Computed values

Ni2B (I4/mcm) by r2SCAN, with faces that a learned potential relaxed and DFT didn't → formation energy of a 5 nm particle, from slabs that a learned potential relaxed and DFT didn't -0.107 eV per atom